Simulation summary

## silicon-I, complex formed by a substitutional platinum atom and the hydrogen interstitial, charge 0, spin 1/2, about Cs symmetry, nucleus: Si with 4 Si at 2.35 to 2.36 Å, 3.95 Å from the atom with the most spin, mean of 2 alike
PBEsol on HSE06 geometries results
local spin population from Voronoi analysis: 0.021 electrons